PBEsol gives Mg5Sc3 in I4/mmm, tetragonal a formation energy of -0.03 eV per atom. PBEsol predicts that the (100) surface of PSU in P4/nmm, tetragonal (11.1 Å slab) has a work function of 3.75 eV. PBEsol gives B2BaIrRh in I-4m2, tetragonal a density of states within about 0.4 eV of the Fermi level of 0.272 states/eV per atom. PBEsol gives the point defect Ti_{Al} (q = 0) in AlCu2Ti in P63/mmc, hexagonal (32-atom host supercell) a density of states within about 0.4 eV of the Fermi level of 0.572 states/eV per atom.